Calculated properties

compound  functional  remark  result
dissociative attachment process e + SiHBr2I → Br + SiHBrI⁻ in the gas phase  CCSD(T)//ωB97X-D3(BJ)  not checked against measurements  thermodynamic threshold (T = 0 K) 1.09 eV
vapor-phase conversion of SiCl(CH3)3 and AlH3 into SiHCl(CH3)2 and AlH2(CH3) by exchange of ligands  CCSD(T)//ωB97X-D3(BJ)  not checked against measurements  298 K activation enthalpy for the singlet channel measured from the separated-reactant asymptote 97.1 kJ/mol